DFT results

Within HSE06, tetragonal ZnIr₂Zr (No. 123) (remark: doubtful) is found to have a Fermi-surface average of vF of 5.630 10⁵ m/s.

Within MACE-MPA-0 (machine-learned potential), rhombohedral ScCsSeTe (No. 160) is found to have a bulk elastic modulus of 33 GPa.

cubic La₄N₃ (No. 221) was studied in SCAN+rVV10, where its formation energy from the elements equals -1.39 eV/atom.

Within PBEsol+DMFT, YNbP2 (R-3m) is found to have a computed band gap Eg of 0.00 eV.

Ga5AlP4Sb2 (Pmm2) was studied in PBEsol, where its lowest Γ-point phonon frequency excluding acoustic modes (imaginary reported as negative) equals 48.45 cm^-1.

orthorhombic ScAgSiSn (No. 47) was studied in r2SCAN, where its V/N equals 19.2 Å³/atom.

Within PBEsol, orthorhombic AuSr₂Sb (No. 38) is found to have a lowest Γ-point phonon frequency excluding acoustic modes (imaginary reported as negative) of 54.66 cm^-1.

Within PBEsol, hexagonal CuSr₂LiSb₂ (No. 187) is found to have a formation energy from the elements of -0.82 eV/atom.

Within r²SCANh, orthorhombic Cs₂SiP₂ (No. 72) is found to have a computed band gap Eg of 2.13 eV.

trigonal Rh₂HfSc₂ (No. 164) was studied in PBEsol, where its V/N equals 19.2 Å³/atom.

Within HSE06, wolframite-type scandium tantalate (under uniaxial strain of +2% in the [100] direction) is found to have a computed band gap Eg of 5.75 eV.

Within r2SCAN, hexagonal Sn₂Al₃CuCa₃ (No. 189) is found to have a formation energy from the elements of -0.46 eV/atom.